Calculated properties

Within r²SCAN+U, CrSbF8 (space group Cmcm) is found to have an average volume per atom of 14.6 Å³ per atom.